Relaxed structures from a DFT study of randomly placed Hf atoms on Al sites in RuAl (Pm-3m); 11.8 per 100 lattice sites, or 24% of the Al sites

They can include metastable forms, forms that only their symmetry keeps from distorting, and reference structures, such as a clean host or a free molecule. Many lattices were held, and may come from another functional. Learned potentials proposed many of the starting structures, and made any amorphous part.

A periodic cell (81 Al, 25 Hf and 106 Ru atoms), relaxed in PBEsol with the lattice free:
212
Lattice="-0.0024 -12.1601 6.082 3.0306 -6.0686 -12.1419 15.1796 3.0418 3.0384" pbc="T T T"
Al 4.582 -7.547 -10.627
Ru 3.057 -9.088 -9.165
Ru 6.115 -9.15 -9.154
Ru 3.022 -6.076 -9.197
Ru 6.123 -6.04 -9.145
Ru 9.08 -6.035 -9.081
Ru 12.186 -6.042 -9.086
Al 4.586 -13.722 -7.59
Al 4.577 -10.653 -7.625
Al 7.582 -10.671 -7.627
Hf 4.58 -7.593 -7.631
Al 7.612 -7.589 -7.615
Al 10.637 -7.594 -7.639
Al 13.636 -7.568 -7.58
Al 4.559 -4.558 -7.639
Al 7.597 -4.567 -7.596
Al 10.666 -4.555 -7.62
Al 13.639 -4.55 -7.587
Al 16.671 -4.547 -7.616
Ru 9.152 -3.04 -6.151
Ru 6.075 -15.187 -6.066
Ru 3.085 -12.182 -6.08
Ru 6.109 -12.197 -6.099
Ru 9.018 -12.158 -6.071
Ru 12.168 -12.213 -6.115
Ru 6.121 -9.173 -6.125
Ru 3.053 -9.117 -6.068
Ru 9.12 -9.128 -6.089
Ru 15.122 -9.127 -6.116
Ru 12.126 -9.043 -6.086
Ru 3.012 -6.087 -6.082
Ru 6.107 -6.07 -6.108
Ru 9.192 -6.089 -6.132
Ru 12.122 -6.077 -6.076
Ru 15.117 -6.017 -6.079
Ru 12.172 -3.075 -6.097
Ru 15.134 -3.074 -6.117
Ru 2.992 -2.977 -6.07
Ru 6.097 -3.044 -6.116
Ru 3.064 -18.162 -6.011
Ru 3.1 -15.258 -6.047
Hf 16.742 -10.711 -4.605
Al 10.618 -10.644 -4.553
Al 10.626 -7.578 -4.555
Al 13.636 -7.562 -4.58
Al 13.606 -4.567 -4.568
Hf 4.546 -4.547 -4.577
Al 16.657 -4.541 -4.579
Hf 16.651 -1.505 -4.616
Al 4.598 -16.695 -4.517
Al 7.589 -16.684 -4.538
Al 10.642 -16.689 -4.518
Al 4.594 -13.678 -4.544
Al 7.57 -13.7 -4.537
Hf 10.595 -13.684 -4.54
Al 13.661 -13.687 -4.537
Hf 4.584 -10.65 -4.527
Al 7.602 -10.632 -4.546
Hf 13.597 -10.635 -4.55
Hf 7.613 -7.654 -4.545
Al 4.57 -7.618 -4.521
Hf 16.679 -7.554 -4.512
Hf 7.697 -4.561 -4.532
Al 10.668 -4.558 -4.545
Hf 1.415 -4.518 -4.514
Hf 10.699 -1.523 -4.537
Al 13.64 -1.538 -4.543
Ru 3.071 -15.222 -3.062
Ru 6.111 -15.209 -3.044
Ru 9.068 -15.223 -2.984
Ru 12.178 -15.211 -2.999
Ru 15.13 -15.143 -2.984
Ru 12.176 -12.193 -2.979
Ru 15.145 -12.221 -3.004
Ru 2.982 -12.103 -2.972
Ru 6.159 -12.144 -3.012
Ru 9.032 -12.142 -3.017
Ru 9.125 -9.118 -3.012
Ru 15.12 -9.067 -2.988
Ru 12.127 -9.019 -3.031
Ru 3.012 -6.133 -2.978
Ru 6.081 -6.133 -2.974
Ru 9.185 -6.101 -2.963
Ru 12.135 -6.084 -3.033
Ru 15.067 -6.072 -3.027
Ru 12.18 -3.088 -2.974
Ru 15.071 -3.065 -3.046
Ru 2.98 -2.975 -3.014
Ru 6.093 -3.022 -2.981
Ru 3.038 -9.132 -2.94
Ru 6.073 -9.123 -2.933
Ru 9.141 -3.043 -2.926
Al 7.602 -13.671 -1.507
Al 10.638 -13.672 -1.511
Al 13.636 -13.701 -1.477
Al 16.658 -13.675 -1.513
Hf 4.558 -13.637 -1.52
Al 1.473 -10.62 -1.465
Al 4.544 -10.62 -1.467
Al 7.596 -10.582 -1.481
Hf 10.636 -10.611 -1.489
Al 13.647 -10.577 -1.502
Hf 16.682 -10.639 -1.461
Al 1.496 -7.652 -1.487
Al 7.619 -7.606 -1.467
Al 13.62 -7.566 -1.476
Al 16.662 -7.59 -1.472
Al 1.503 -4.571 -1.486
Al 7.6 -4.604 -1.474
Al 10.651 -4.616 -1.492
Al 13.619 -4.608 -1.467
Hf 16.655 -4.634 -1.498
Al 7.607 -1.478 -1.476
Al 10.655 -1.515 -1.516
Al 13.62 -1.51 -1.51
Al 1.511 -1.434 -1.504
Hf 4.53 -1.444 -1.482
Al 4.552 -7.619 -1.437
Al 10.64 -7.589 -1.449
Hf 4.534 -4.614 -1.419
Ru 12.084 0.036 -0.062
Ru 2.997 -12.114 0.031
Ru 6.07 -12.054 0.008
Ru 9.083 -12.121 0.003
Ru 12.22 -12.132 0.014
Ru 15.062 -12.136 0.01
Ru 3.025 -9.118 0.003
Ru 6.074 -9.107 0.029
Ru 9.101 -6.081 0.019
Ru 12.14 -6.084 0.027
Ru 6.101 -3.071 0.046
Ru 9.143 -3.079 -0.033
Ru 12.09 -3.091 -0.04
Ru 15.134 -3.113 0.033
Ru 9.195 0.023 -0.002
Ru 3.003 0.069 0.04
Ru 6.043 0.066 0.049
Ru 15.167 0.094 -0.003
Ru 9.086 -9.075 0.063
Ru 12.174 -9.067 0.055
Ru 15.125 -9.065 0.056
Ru 2.974 -6.133 0.062
Ru 6.123 -6.127 0.073
Ru 15.113 -6.127 0.075
Ru 2.981 -3.03 0.07
Al 1.485 -13.618 1.5
Al 4.528 -13.634 1.524
Hf 7.555 -13.604 1.535
Al 1.52 -10.608 1.471
Al 4.518 -10.589 1.511
Al 7.605 -10.577 1.537
Al 10.652 -10.62 1.528
Al 13.634 -10.576 1.545
Al 16.642 -10.609 1.538
Al 1.534 -7.663 1.533
Al 4.512 -7.619 1.506
Al 7.597 -7.603 1.54
Al 10.657 -7.579 1.511
Al 1.536 -4.586 1.528
Al 4.545 -4.614 1.527
Al 7.623 -4.573 1.542
Al 10.619 -4.605 1.494
Al 4.549 -1.501 1.52
Hf 7.621 -1.513 1.537
Al 10.636 -1.533 1.499
Hf 13.631 -1.55 1.462
Al 10.63 1.558 1.518
Hf 13.641 1.613 1.531
Al 13.632 -7.581 1.589
Al 13.618 -4.592 1.552
Ru 2.991 -12.103 2.993
Ru 6.013 -12.074 3.011
Ru 15.083 -12.08 3.04
Ru 3.029 -9.121 3.037
Ru 6.03 -9.078 2.996
Ru 9.146 -9.073 2.998
Ru 12.133 -9.109 3.038
Ru 15.164 -9.105 3.045
Ru 0.091 -6.117 3.011
Ru 3.035 -6.104 3.043
Ru 6.033 -6.129 2.995
Ru 9.14 -6.122 3
Ru 12.132 -6.075 3.049
Ru 12.076 -3.113 3.036
Ru 15.23 -3.113 3.038
Ru 5.995 -3.05 3.02
Ru 9.204 -3.048 3.035
Ru 12.057 0.018 3.036
Ru 15.261 0.035 3.041
Ru 9.161 -12.12 3.071
Ru 12.189 -12.102 3.096
Ru 15.159 -6.071 3.052
Al 4.506 -10.601 4.543
Al 10.643 -10.581 4.531
Al 4.538 -7.618 4.52
Al 7.565 -7.609 4.536
Al 10.624 -7.605 4.494
Al 13.66 -7.607 4.515
Hf 7.588 -4.582 4.52
Al 10.616 -4.61 4.547
Al 13.666 -4.587 4.538
Hf 13.657 -1.53 4.53
Al 1.542 -10.633 4.551
Hf 7.592 -10.597 4.565
Al 13.645 -10.553 4.582
Ru 12.099 -9.051 6.037
Ru 15.218 -9.048 6.037
Ru 12.132 -6.154 6.013
Ru 15.227 -6.147 6.02
Ru 5.986 -9.116 6.066
Ru 9.183 -9.108 6.072
Al 13.672 -7.609 7.592

A periodic cell (81 Al, 25 Hf and 106 Ru atoms), relaxed in PBEsol with the lattice free:
212
Lattice="-3.0433 6.0698 -12.1503 3.0421 -12.1405 -6.0754 -15.2005 -3.0314 -0.0023" pbc="T T T"
Ru -15.172 -9.057 -18.183
Al -7.606 -7.653 -16.715
Al -13.681 -7.585 -16.733
Al -10.626 -7.649 -16.698
Al -4.565 -7.617 -16.684
Al -1.539 -4.559 -16.709
Al -7.593 -4.532 -16.715
Hf -4.555 -4.529 -16.748
Ru -12.177 -6.111 -15.279
Ru -9.043 -6.088 -15.259
Ru -9.078 -3.034 -15.267
Ru -9.081 -9.165 -15.232
Ru -12.219 -9.149 -15.232
Ru -15.272 -6.139 -15.234
Ru -6.134 -6.123 -15.187
Ru -3.025 -6.098 -15.23
Ru 0.036 -6.028 -15.223
Ru -12.132 -3.069 -15.235
Ru -15.313 -3.041 -15.194
Ru -6.085 -3.014 -15.222
Ru -2.991 -2.987 -15.18
Hf -13.758 -4.596 -13.753
Al -13.694 -10.586 -13.673
Al -10.683 -10.604 -13.673
Hf -10.618 -7.687 -13.684
Al -13.675 -7.608 -13.689
Al -7.63 -7.614 -13.691
Al -4.569 -7.578 -13.694
Hf -1.485 -7.585 -13.682
Hf -10.561 -4.585 -13.675
Al -7.573 -4.558 -13.653
Al -1.553 -4.591 -13.674
Hf -10.652 -1.453 -13.652
Hf -4.555 -4.556 -13.609
Al -16.764 -1.541 -13.632
Al -13.702 -1.538 -13.65
Hf -7.532 -1.52 -13.615
Al -4.546 -1.528 -13.629
Al -1.541 -1.544 -13.637
Al -7.583 1.524 -13.643
Al -4.561 1.495 -13.645
Ru -3.073 -9.065 -12.181
Ru 0.092 -9.089 -12.158
Ru -6.124 -9.048 -12.205
Ru -15.287 -6.164 -12.159
Ru -15.284 -3.019 -12.165
Ru -15.25 0.056 -12.197
Ru -12.174 0.12 -12.152
Ru -12.165 3.026 -12.15
Ru -12.204 -9.156 -12.112
Ru -9.072 -9.171 -12.111
Ru -12.156 -6.154 -12.132
Ru -9.046 -6.091 -12.099
Ru -6.12 -6.127 -12.125
Ru -3.039 -6.096 -12.07
Ru 0.034 -6.03 -12.123
Ru -12.147 -3.041 -12.135
Ru -9.08 -3.044 -12.051
Ru -3.005 -3.01 -12.087
Ru -6.027 0.048 -12.094
Ru -3.051 -0.015 -12.138
Ru -9.097 0.063 -12.093
Ru -15.219 3.045 -12.137
Ru -9.149 2.998 -12.11
Ru -6.077 2.989 -12.092
Ru -3.003 2.989 -12.111
Ru -6.072 -3.042 -12.032
Hf -4.618 -10.587 -10.677
Hf -13.713 -4.628 -10.656
Al -16.749 1.518 -10.651
Al -13.691 -10.62 -10.608
Al -10.672 -10.605 -10.605
Al -7.591 -10.611 -10.617
Al -13.695 -7.619 -10.624
Al -10.594 -7.635 -10.645
Al -7.6 -7.586 -10.612
Al -4.588 -7.577 -10.624
Al -1.472 -7.571 -10.627
Al -10.624 -4.607 -10.626
Al -7.555 -4.597 -10.591
Al -4.578 -4.599 -10.606
Al -1.552 -4.609 -10.612
Al -16.724 -1.503 -10.641
Al -10.624 -1.455 -10.641
Al -7.568 -1.473 -10.589
Al -4.56 -1.497 -10.617
Al -1.542 -1.513 -10.618
Hf -13.702 -1.421 -10.64
Al -10.626 1.534 -10.626
Al -7.592 1.536 -10.617
Al -4.545 1.534 -10.621
Al -13.733 1.56 -10.647
Al -4.524 4.526 -10.629
Ru -12.191 -9.062 -9.157
Ru -9.077 -3.074 -9.172
Ru -3.092 -3.086 -9.171
Ru -12.115 -3.048 -9.162
Ru -9.076 0.062 -9.153
Ru -3.082 0.054 -9.16
Ru -12.2 -12.171 -9.147
Ru -9.131 -12.118 -9.099
Ru -9.078 -9.085 -9.147
Ru -6.138 -9.052 -9.105
Ru 0.033 -9.07 -9.071
Ru -3.019 -9.017 -9.104
Ru -12.079 -6.155 -9.113
Ru -9.123 -6.075 -9.12
Ru -6.073 -6.083 -9.117
Ru -3.05 -6.091 -9.116
Ru -0.008 -6.081 -9.114
Ru -0.053 -3.134 -9.124
Ru -15.25 -2.983 -9.116
Ru -6.066 -3.032 -9.121
Ru -6.069 0.03 -9.121
Ru -15.256 0.06 -9.072
Ru -12.179 0.113 -9.111
Ru -9.118 3.037 -9.109
Ru -6.102 3.01 -9.142
Ru -2.997 3.002 -9.142
Ru -6.082 -12.143 -9.047
Hf -10.631 -1.486 -7.68
Al -7.583 -1.508 -7.674
Al -4.562 -1.498 -7.676
Al -13.656 -10.615 -7.636
Hf -10.655 -10.616 -7.59
Al -7.594 -10.63 -7.579
Al -1.517 -10.6 -7.598
Al 1.515 -10.606 -7.568
Al -13.699 -7.617 -7.642
Al -10.598 -7.642 -7.611
Al -7.594 -7.569 -7.626
Al -4.588 -7.578 -7.627
Al -1.5 -7.553 -7.598
Hf -13.645 -4.555 -7.6
Al -10.599 -4.563 -7.619
Al -7.554 -4.563 -7.643
Al -4.571 -4.573 -7.629
Al -1.57 -4.604 -7.608
Al -13.707 -1.461 -7.611
Hf -1.602 -1.532 -7.62
Al -10.618 1.549 -7.608
Al -7.585 1.546 -7.629
Al -4.562 1.535 -7.61
Al -1.54 1.538 -7.6
Al -10.655 -13.611 -7.543
Hf -4.569 -10.586 -7.519
Ru -9.086 -6.097 -6.151
Ru 0.044 -12.133 -6.054
Ru -12.252 -9.106 -6.095
Ru -9.021 -9.111 -6.075
Ru 0.04 -9.06 -6.124
Ru -3.032 -9.001 -6.077
Ru -12.162 -6.135 -6.115
Ru -6.038 -6.105 -6.129
Ru -3.077 -6.11 -6.124
Ru 0.038 -6.106 -6.125
Ru -0.003 -3.084 -6.103
Ru -12.187 -2.976 -6.074
Ru -9.062 -3.012 -6.141
Ru -6.026 -2.978 -6.145
Ru -3.136 -3.039 -6.088
Ru -15.234 -2.948 -6.06
Ru -15.208 0.02 -6.075
Ru -9.101 0.029 -6.149
Ru -6.083 -0.048 -6.15
Ru -3.052 0.007 -6.09
Ru -12.219 0.086 -6.091
Ru -12.214 -12.171 -6.047
Ru -9.081 -12.176 -6.032
Ru -6.117 -12.18 -6.017
Ru -3.083 -12.181 -6.013
Ru -6.128 -9.041 -6.027
Al -7.582 -10.651 -4.568
Al -10.686 -10.65 -4.6
Hf -10.647 -7.66 -4.566
Al -13.704 -7.605 -4.556
Al -4.55 -7.554 -4.567
Al -1.482 -7.565 -4.559
Al 1.515 -7.595 -4.571
Al -7.581 -7.54 -4.551
Al -4.554 -4.574 -4.592
Hf -1.524 -4.588 -4.576
Hf -10.65 -4.543 -4.552
Hf -7.527 -4.541 -4.598
Al -13.681 -1.456 -4.557
Al -7.588 -1.517 -4.578
Al -4.56 -1.501 -4.564
Al -1.542 -1.522 -4.563
Hf -4.528 1.546 -4.569
Al -1.528 1.546 -4.561
Hf -13.755 -4.533 -4.476
Hf -10.634 -1.438 -4.517
Ru -3.075 -3.056 -3.058
Ru -6.114 -0.023 -3.06
Ru -3.023 -6.073 -3.03
Ru 0.024 -6.121 -2.987
Ru -9.136 -6.042 -2.999
Ru -6.011 -6.042 -3.044
Ru 0.024 -3.097 -2.987
Ru -9.074 -3 -2.955
Ru -6.07 -3.026 -3.046
Ru -15.207 -2.918 -3.016
Ru -2.995 0.016 -3.049
Ru -12.194 -6.107 -2.942
Ru -12.202 -2.98 -2.935
Al -13.704 -4.514 -1.468
Al -10.662 -4.507 -1.5
Al -7.558 -4.519 -1.507
Al -10.653 -1.516 -1.463
Al -7.608 -1.522 -1.465
Hf -4.591 -1.517 -1.493
Hf -1.46 -1.53 -1.497

A periodic cell (81 Al, 25 Hf and 106 Ru atoms), relaxed in PBEsol with the lattice free:
212
Lattice="0.0013 -6.0661 12.1506 -9.1157 9.1002 6.0749 -12.1633 -9.1059 -3.0423" pbc="T T T"
Hf -13.617 -7.658 -1.514
Al -10.611 -7.608 -1.509
Ru -12.144 -6.105 0.039
Ru -9.041 -6.124 -0.002
Ru -9.047 -2.953 -0.008
Ru -6.078 -3.025 -0.008
Ru -12.099 -9.158 0.054
Ru -15.215 -6.05 0.101
Al -13.679 -7.652 1.512
Al -10.604 -7.615 1.521
Al -16.737 -4.484 1.532
Al -13.664 -4.485 1.504
Hf -10.612 -4.517 1.509
Al -7.577 -4.514 1.521
Al -4.584 -4.517 1.502
Al -13.701 -1.471 1.503
Al -10.619 -1.506 1.52
Al -7.587 -1.505 1.525
Al -4.575 -1.509 1.529
Al -1.551 -1.527 1.56
Hf -4.547 1.477 1.567
Ru -15.179 -6.049 2.943
Ru -12.145 -9.178 2.975
Ru -9.058 -9.15 2.997
Ru -12.197 -6.074 2.992
Ru -9.054 -6.103 2.995
Ru -6.026 -6.108 2.987
Ru -15.147 -2.989 2.999
Ru -12.225 -2.957 3.036
Ru -9.089 -2.953 3.032
Ru -6.039 -2.999 2.995
Ru -18.24 -2.938 3.042
Ru -15.242 -0.032 3.001
Ru -12.132 -0.04 3.005
Ru -9.174 3.017 3.017
Ru -3.098 -3.011 3.085
Ru -6.101 -0.074 3.102
Ru -3.042 -0.076 3.106
Ru -18.185 -0.039 3.081
Ru -9.171 -0.049 3.098
Ru -6.039 3.049 3.057
Al -13.694 -10.605 4.535
Al -7.575 -7.588 4.547
Al -13.706 -4.559 4.546
Hf -16.704 -4.494 4.549
Hf -13.716 1.508 4.54
Al -7.601 1.508 4.523
Hf -10.703 4.573 4.527
Hf -7.574 4.585 4.545
Al -10.614 -10.629 4.558
Hf -10.571 -7.652 4.557
Hf -13.673 -7.617 4.572
Hf -7.51 -4.562 4.556
Hf -10.687 -4.497 4.62
Al -4.571 -4.531 4.573
Al -4.581 -1.554 4.59
Al -1.536 -1.554 4.553
Al -19.726 -1.487 4.578
Al -16.67 -1.504 4.575
Al -13.711 -1.481 4.552
Al -10.67 -1.52 4.585
Al -7.597 -1.544 4.569
Al -16.7 1.468 4.582
Al -10.662 1.498 4.558
Al -4.575 1.466 4.578
Al -13.709 4.546 4.55
Ru -6.136 -0.057 6.037
Ru -3.036 -0.077 6.023
Ru -9.102 0.029 6.027
Ru -6.093 3.008 6.047
Ru -12.215 -12.074 6.084
Ru -15.206 -9.175 6.128
Ru -12.144 -9.184 6.139
Ru -9.06 -9.151 6.108
Ru -6.028 -6.108 6.115
Ru -3.034 -3.052 6.082
Ru -15.15 -2.999 6.117
Ru -12.276 -3.019 6.098
Ru -9.066 -3.021 6.106
Ru -6.034 -3 6.129
Ru -0.046 -2.978 6.08
Ru -18.222 -2.942 6.074
Ru -18.227 0.004 6.083
Ru -15.228 -0.036 6.11
Ru -12.177 -0.009 6.07
Ru -12.2 3.014 6.117
Ru -9.113 2.965 6.092
Ru -15.241 3.07 6.113
Ru -12.236 6.127 6.078
Ru -9.099 6.158 6.102
Ru -9.105 9.002 6.069
Ru -12.188 -6.062 6.171
Ru -9.086 -6.084 6.151
Ru -15.187 -6.04 6.156
Al -13.698 -10.607 7.611
Al -10.585 -10.628 7.589
Al -16.734 -7.609 7.559
Al -13.705 -7.605 7.6
Al -10.605 -7.604 7.576
Al -7.581 -7.594 7.575
Al -4.578 -7.597 7.589
Al -10.645 -4.554 7.612
Al -7.578 -4.564 7.594
Al -16.733 -4.518 7.586
Al -13.696 -4.537 7.644
Al -4.548 -4.547 7.59
Al -1.517 -4.542 7.594
Al -19.709 -1.523 7.619
Al -16.692 -1.503 7.58
Al -13.707 -1.496 7.623
Hf -10.64 -1.51 7.595
Al -7.602 -1.504 7.588
Al -4.534 -1.52 7.594
Al -16.678 1.475 7.598
Al -13.711 1.482 7.572
Al -10.688 1.503 7.585
Al -7.574 1.491 7.566
Hf -4.591 1.457 7.578
Al -7.586 4.584 7.579
Hf -10.654 4.569 7.653
Ru -12.153 -9.041 9.042
Ru -6.091 -3.032 9.032
Ru -12.177 -12.107 9.07
Ru -9.003 -12.146 9.113
Ru -15.26 -9.067 9.058
Ru -9.062 -9.051 9.056
Ru -6.112 -9.074 9.144
Ru -18.172 -6.115 9.096
Ru -15.25 -6.096 9.055
Ru -12.129 -6.115 9.063
Ru -9.115 -6.066 9.097
Ru -6.123 -6.105 9.05
Ru -3.005 -6.107 9.051
Ru -9.124 -3.118 9.115
Ru -18.163 -2.978 9.113
Ru -15.237 -3.005 9.082
Ru -12.16 -3.031 9.118
Ru -2.994 -3 9.065
Ru -15.188 0.004 9.125
Ru -12.256 -0.004 9.12
Ru -9.082 0.048 9.071
Ru -6.098 -0.025 9.126
Ru -12.27 3.039 9.119
Ru -9.074 2.982 9.067
Ru -6.093 3 9.126
Ru -9.11 6.154 9.117
Hf -4.562 -4.577 10.545
Hf -10.56 -10.597 10.568
Hf -13.731 -10.546 10.644
Al -16.681 -7.586 10.616
Al -13.716 -7.557 10.6
Al -10.626 -7.587 10.58
Al -7.605 -7.569 10.592
Al -4.593 -7.584 10.584
Al -16.712 -4.569 10.606
Hf -13.688 -4.572 10.627
Al -10.659 -4.612 10.603
Al -7.595 -4.582 10.63
Al -1.525 -4.575 10.603
Hf -19.747 -4.542 10.645
Al -16.681 -1.486 10.617
Al -13.715 -1.542 10.641
Al -10.646 -1.486 10.596
Hf -7.623 -1.536 10.649
Al -4.584 -1.525 10.616
Hf -10.672 1.531 10.619
Al -10.642 4.558 10.643
Hf -7.596 4.578 10.598
Al -7.576 -10.575 10.655
Al -13.702 1.515 10.66
Al -7.588 1.5 10.686
Ru -6.106 -6.154 12.116
Ru -3.019 -6.154 12.115
Ru -18.169 -6.12 12.145
Ru -9.162 -6.116 12.094
Ru -15.288 -3.045 12.147
Ru -12.078 -3.034 12.14
Ru -9.23 -3.042 12.136
Ru -3.041 -3.003 12.099
Ru -15.228 0.033 12.112
Ru -12.172 -0.008 12.139
Ru -15.243 -9.049 12.195
Ru -12.167 -8.993 12.151
Ru -15.242 -6.099 12.172
Ru -12.126 -6.116 12.163
Ru -18.155 -2.98 12.157
Ru -6.053 -3.012 12.171
Ru -9.13 -0.004 12.222
Ru -6.044 0.018 12.192
Ru -9.14 3.016 12.183
Ru -12.201 3.074 12.179
Al -13.703 -4.582 13.64
Al -10.67 1.518 13.641
Al -16.728 -7.599 13.682
Hf -19.726 -4.565 13.717
Al -16.712 -4.596 13.654
Al -10.654 -4.625 13.655
Hf -7.672 -4.585 13.661
Al -16.691 -1.476 13.682
Hf -13.704 -1.527 13.662
Al -10.65 -1.478 13.675
Al -7.594 -1.519 13.684
Al -4.541 -1.497 13.683
Al -7.564 1.542 13.654
Ru -12.133 -3.093 15.121
Ru -6.036 0.045 15.131
Ru -9.113 0.067 15.121
Ru -15.287 -3.038 15.185
Ru -12.183 0.081 15.173
Ru -9.17 2.978 15.192
Al -10.641 1.5 16.694
Al -7.566 1.53 16.66
